We ran HSE06+D3 on tetragonal Sc2CO (I41/amd) and found that its net spin moment is 0.00 Bohr magnetons per atom.
We ran r2SCAN on orthorhombic yttrium cobalt germanide Y2CoGe6 (Amm2) and found that its net spin moment is 0.00 Bohr magnetons per atom.
When orthorhombic PbPd4GeAs2 (Imm2) is calculated with r²SCAN+rVV10, the net spin moment is 0.00 Bohr magnetons per atom.
When tetragonal TaSn2O4Cl (P4/mmm) is calculated with r2SCAN, the net spin moment is 0.00 Bohr magnetons per atom.
When orthorhombic scandium molybdate (Sc2Mo3O12) (Pbcn) is calculated with r2SCAN, the net spin moment is 0.00 Bohr magnetons per atom.
When cubic ordered Cs0.5K0.5I (Fm-3m) is calculated with r²SCAN+rVV10, the net spin moment is 0.00 Bohr magnetons per atom.
We ran PBE on hexagonal yttrium disilicide and found that its net spin moment is 0.00 Bohr magnetons per atom.
When cubic Ca-Ac compound CaAc3 (Pm-3m) is calculated with PBE, the net spin moment is 0.00 Bohr magnetons per atom.
When HoYCl6 (F222) is calculated with r²SCAN+rVV10 (remark: 4f moments left out), the net spin moment is 0.00 Bohr magnetons per atom.
When CsLaRh4Ge4 (P4/nmm) is calculated with r2SCAN, the net spin moment is 0.00 Bohr magnetons per atom.
We ran r²SCAN+rVV10 on cubic yttrium lead carbide Y3PbC (Pm-3m) and found that its net spin moment is 0.00 Bohr magnetons per atom.
We ran r2SCAN on cubic lithium silver telluride Li3AgTe2 (Ia-3) and found that its net spin moment is 0.00 Bohr magnetons per atom.
We ran r²SCAN+U on trigonal MnTlSbO6 (P312) and found that its net spin moment is 0.00 Bohr magnetons per atom.
When SrCdOS (P63mc) is calculated with r2SCAN, the net spin moment is 0.00 Bohr magnetons per atom.
We ran r2SCAN on hexagonal Sc-Hf compound Sc2Hf (P-6m2) and found that its net spin moment is 0.00 Bohr magnetons per atom.
We ran r²SCAN+rVV10 on tetragonal calcium peroxide (CaO2) (I4/mmm) and found that its net spin moment is 0.00 Bohr magnetons per atom.